Crystal; System; Functional; Remark; Stable charge with the Fermi level at the VBM of Al0.25Ga0.75N [e]; Stable charge with the Fermi level at the CBM of Al0.25Ga0.75N [e]
N vacancy with added Cl near the interface of Si3N4 on the polar faces of Al0.25Ga0.75N; 1.2 Å into amorphous Si3N4 from interface 1 (metal-polar Al0.25Ga0.75N(0001)/Si3N4); DFT (r2SCAN); "one site in one model; shallow levels aren't counted; includes a wider rearrangement of the stack"; 2; 0.00
an N dangling bond (backed by two Al and one Ga) with S in place of the N near the interface of SiO2 on the polar faces of Al0.25Ga0.75N; 1.0 Å into the Al0.25Ga0.75N from interface 2, the N face, (000-1), of Al0.25Ga0.75N against SiO2; hybrid DFT (HSE06); "one site in one model; shallow levels aren't counted; the defect moves or rebonds away from this site"; 2; 0.00